Calculated properties

ωB97X-D3(BJ) predicts that gaseous V(NH2)3⁺ (doublet, cation of: triamidovanadium) has a shortest V-N distance (center to ligand) of 1.783 Å, a longest V-N distance (center to ligand) of 1.791 Å, a smallest N-V-N angle of 110 degrees and a largest N-V-N angle of 117 degrees. PBE0-D3(BJ) predicts that gaseous [V(NCO)4]2 (remark: a ground state's spin is unsure) has a shortest V-N distance (centre to ligand) of 1.832 Å, a longest V-N distance (centre to ligand) of 2.165 Å, an intrinsic atomic orbital charge on the central V of 1.45 e, a Bader charge on the central V of 2.15 e and a distance between the two central atoms of 3.260 Å.